Simulation summary

[Sn(C<sub>2</sub>H<sub>6</sub>O<sub>7</sub>P<sub>2</sub>)(H<sub>2</sub>O)<sub>2</sub>] = [Sn(C<sub>2</sub>H<sub>6</sub>O<sub>7</sub>P<sub>2</sub>)(OH)(H<sub>2</sub>O)]⁻ + H⁺ in aqueous solution, ligand, in any protonation state: 1-hydroxyethane-1,1-diphosphonate | PBE0-D3(BJ)/SMD//B3LYP-D4 with 12 explicit outer waters (remark: the same calculation in ωB97M-V/SMD missed its lab check; the method's mean absolute error on like measurements is 2.2 log units) | pKa (25 °C) 3.5
formation of [TeO<sub>2</sub>(C<sub>2</sub>H<sub>4</sub>NO<sub>2</sub>)(OH)<sub>3</sub>]²⁻(aq) and H⁺(aq) from [TeO(C<sub>2</sub>H<sub>4</sub>NO<sub>2</sub>)(OH)<sub>4</sub>]⁻(aq), ligand, in any protonation state: glycinate | ωB97M-V/SMD//B3LYP-D4 with 12 explicit outer waters plus a DLPNO-CCSD(T) correction found without them (remark: the same calculation in ωB97M-V/SMD missed its lab check; the method's mean absolute error on like measurements is 1.9 log units) | pKa (25 °C) 8.9
deprotonation of [Ce(C<sub>2</sub>H<sub>7</sub>O<sub>7</sub>P<sub>2</sub>)(H<sub>2</sub>O)<sub>6</sub>]²⁺ in water to give [Ce(C<sub>2</sub>H<sub>6</sub>O<sub>7</sub>P<sub>2</sub>)(H<sub>2</sub>O)<sub>6</sub>]⁺ and H⁺, ligand, in any protonation state: 1-hydroxyethane-1,1-diphosphonate | ωB97M-V/C-PCM//B3LYP-D4 with no outer waters and a literature proton hydration energy (remark: the same calculation in ωB97M-V/SMD missed its lab check) | pKa (25 °C) -5.0
the aqueous equilibrium [Zr(C2H3O2)2(OH)2(H2O)] ⇌ [Zr(C2H3O2)2(OH)3]⁻ + H⁺, ligand, in any protonation state: acetate | LC-ωPBE-D3(BJ)/SMD//B3LYP-D4 with no outer waters and a literature proton hydration energy (remark: the same calculation in ωB97M-V/SMD missed its lab check; the method's mean absolute error on like measurements is 4.1 log units) | pKa (25 °C) 7.4
formation of neutral [Sr(SO<sub>4</sub>)(H<sub>2</sub>O)<sub>7</sub>] and H⁺ from the [Sr(HSO<sub>4</sub>)(H<sub>2</sub>O)<sub>7</sub>]⁺ cation in water, ligand, in any protonation state: sulfate | r2SCAN-D4/SMD//B3LYP-D4 with 12 explicit outer waters (remark: the same calculation in ωB97M-V/SMD missed its lab check; the method's mean absolute error on like measurements is 2.6 log units) | pKa (25 °C) 0.6
deprotonation of [Cr(C<sub>5</sub>H<sub>7</sub>O<sub>2</sub>)(H<sub>2</sub>O)<sub>4</sub>]²⁺ in water to give [Cr(C<sub>5</sub>H<sub>7</sub>O<sub>2</sub>)(OH)(H<sub>2</sub>O)<sub>3</sub>]⁺ and H⁺, ligand, in any protonation state: acetylacetonate | ωB97M-V/SMD//B3LYP-D4 with no outer waters and a literature proton hydration energy (remark: this method missed its lab check; the method's mean absolute error on like measurements is 4.1 log units) | pKa (25 °C) -0.7 | ΔG° of reaction at 25 °C -4.2 kJ mol⁻¹
[Pb(C<sub>2</sub>H<sub>6</sub>O<sub>7</sub>P<sub>2</sub>)(H<sub>2</sub>O)<sub>3</sub>] = [Pb(C<sub>2</sub>H<sub>5</sub>O<sub>7</sub>P<sub>2</sub>)(H<sub>2</sub>O)<sub>3</sub>]⁻ + H⁺ in aqueous solution, ligand, in any protonation state: 1-hydroxyethane-1,1-diphosphonate | ωB97M-V/SMD//B3LYP-D4 with 12 explicit outer waters (remark: this method missed its lab check; the method's mean absolute error on like measurements is 1.6 log units) | pKa (25 °C) 3.8 | ΔG° of reaction at 25 °C 21.7 kJ mol⁻¹
formation of [TaO(C<sub>3</sub>H<sub>2</sub>O<sub>4</sub>)(OH)<sub>3</sub>]²⁻(aq) and H⁺(aq) from [TaO(C<sub>3</sub>H<sub>2</sub>O<sub>4</sub>)(OH)<sub>2</sub>(H<sub>2</sub>O)]⁻(aq), ligand, in any protonation state: malonate | LC-ωPBE-D3(BJ)/SMD//B3LYP-D4 with no outer waters and a literature proton hydration energy (remark: the same calculation in ωB97M-V/SMD missed its lab check; the method's mean absolute error on like measurements is 4.1 log units) | pKa (25 °C) 9.2
formation of [TaO(H<sub>2</sub>SiO<sub>4</sub>)(OH)<sub>3</sub>(H<sub>2</sub>O)]²⁻(aq) and H⁺(aq) from [TaO(H<sub>3</sub>SiO<sub>4</sub>)(OH)<sub>3</sub>(H<sub>2</sub>O)]⁻(aq), ligand, in any protonation state: silicate | ωB97M-V/SMD//B3LYP-D4 with 12 explicit outer waters (remark: this method missed its lab check; the method's mean absolute error on like measurements is 1.6 log units) | pKa (25 °C) 9.5 | ΔG° of reaction at 25 °C 54.1 kJ mol⁻¹
[NbO(C<sub>2</sub>H<sub>3</sub>O<sub>2</sub>)(OH)<sub>2</sub>(H<sub>2</sub>O)<sub>2</sub>] = [NbO(C<sub>2</sub>H<sub>3</sub>O<sub>2</sub>)(OH)<sub>3</sub>(H<sub>2</sub>O)]⁻ + H⁺ in aqueous solution, ligand, in any protonation state: acetate | r2SCAN-D4/SMD//B3LYP-D4 with no outer waters and a literature proton hydration energy (remark: the same calculation in ωB97M-V/SMD missed its lab check; the method's mean absolute error on like measurements is 4.0 log units) | pKa (25 °C) 4.3
the aqueous equilibrium [Ru(C2H7NO)2(H2O)2]³⁺ ⇌ [Ru(C2H6NO)(C2H7NO)(H2O)2]²⁺ + H⁺, ligand, in any protonation state: ethanolamine | PBE0-D3(BJ)/SMD//B3LYP-D4 with 12 explicit outer waters (remark: the same calculation in ωB97M-V/SMD missed its lab check; the method's mean absolute error on like measurements is 2.2 log units; a structure keeps a stray imaginary mode) | pKa (25 °C) -0.2
dissociation of [CeCl2(H2O)6]²⁺ into [CeCl2(OH)(H2O)4]⁺, H2O and H⁺ in water | r2SCAN-D4/SMD//B3LYP-D4 with no outer waters and a literature proton hydration energy (remark: the same calculation in ωB97M-V/SMD missed its lab check; the method's mean absolute error on like measurements is 4.0 log units) | pKa (25 °C) -4.8
acid dissociation [Ga(C<sub>10</sub>H<sub>13</sub>N<sub>2</sub>O<sub>8</sub>)(H<sub>2</sub>O)] ⇌ [Ga(C<sub>10</sub>H<sub>12</sub>N<sub>2</sub>O<sub>8</sub>)]⁻ + H<sub>2</sub>O + H⁺ in aqueous solution, ligand, in any protonation state: ethylenediaminetetraacetate | r2SCAN-D4/SMD//B3LYP-D4 with no outer waters and a literature proton hydration energy (remark: the same calculation in ωB97M-V/SMD missed its lab check; the method's mean absolute error on like measurements is 4.0 log units) | pKa (25 °C) -2.9
the aqueous equilibrium [Hf(C4H4O6)(H2O)6]²⁺ ⇌ [Hf(C4H3O6)(H2O)5]⁺ + H2O + H⁺, ligand, in any protonation state: L-tartrate | ωB97M-V/SMD//B3LYP-D4 with no outer waters and a literature proton hydration energy (remark: this method missed its lab check; the method's mean absolute error on like measurements is 4.1 log units) | pKa (25 °C) -5.5 | ΔG° of reaction at 25 °C -31.6 kJ mol⁻¹
deprotonation of [Sc(C<sub>2</sub>HO<sub>4</sub>)(H<sub>2</sub>O)<sub>5</sub>]²⁺ in water to give [Sc(C<sub>2</sub>O<sub>4</sub>)(H<sub>2</sub>O)<sub>5</sub>]⁺ and H⁺, ligand, in any protonation state: oxalate | PBE0-D3(BJ)/SMD//B3LYP-D4 with 12 explicit outer waters (remark: the same calculation in ωB97M-V/SMD missed its lab check; the method's mean absolute error on like measurements is 2.2 log units) | pKa (25 °C) -4.5
acid dissociation [Ti(C<sub>2</sub>O<sub>4</sub>)<sub>2</sub>(H<sub>2</sub>O)<sub>3</sub>] ⇌ [Ti(C<sub>2</sub>O<sub>4</sub>)<sub>2</sub>(OH)(H<sub>2</sub>O)]⁻ + H<sub>2</sub>O + H⁺ in aqueous solution, ligand, in any protonation state: oxalate | r2SCAN-D4/SMD//B3LYP-D4 with no outer waters and a literature proton hydration energy (remark: the same calculation in ωB97M-V/SMD missed its lab check; the method's mean absolute error on like measurements is 4.0 log units) | pKa (25 °C) -9.1
formation of [Ru(SO<sub>4</sub>)<sub>2</sub>(OH)(H<sub>2</sub>O)<sub>3</sub>]²⁻(aq) and H⁺(aq) from [Ru(SO<sub>4</sub>)<sub>2</sub>(H<sub>2</sub>O)<sub>4</sub>]⁻(aq), ligand, in any protonation state: sulfate | ωB97M-V/SMD//B3LYP-D4 with 12 explicit outer waters (remark: this method missed its lab check; the method's mean absolute error on like measurements is 1.6 log units) | pKa (25 °C) 6.9 | ΔG° of reaction at 25 °C 39.7 kJ mol⁻¹
deprotonation of [Co(C<sub>3</sub>H<sub>4</sub>N<sub>2</sub>)<sub>2</sub>(H<sub>2</sub>O)<sub>4</sub>]²⁺ in water to give [Co(C<sub>3</sub>H<sub>4</sub>N<sub>2</sub>)<sub>2</sub>(OH)(H<sub>2</sub>O)<sub>3</sub>]⁺ and H⁺, ligand, in any protonation state: pyrazole | r2SCAN-D4/SMD//B3LYP-D4 with 12 explicit outer waters (remark: the same calculation in ωB97M-V/SMD missed its lab check; the method's mean absolute error on like measurements is 2.6 log units) | pKa (25 °C) 7.3